crystal, case, functional, result
gas-phase ligand exchange Pt(CH3)3Cp + BH3 → PtH(CH3)2Cp + BH2CH3, -, ωB97X-D3(BJ), length of the newly formed Pt–H bond in the first product 1.54 angstrom; MBO(Pt–H) for the new bond in the first product 0.86; q_Hirshfeld(Pt) in product 1 0.42 e; r(B–C) for the bond formed in the second product 1.56 angstrom; Mayer bond order (MBO) of the newly formed B–C bond in the second product 1.16; net charge on B in the second product from Hirshfeld population analysis 0.18 e
gaseous PtH2⁺, "doublet, cation of: platinum dihydride", ωB97X-D3(BJ), centre-to-ligand Pt–H distance 1.515 angstrom; θ(H–Pt–H) 81 °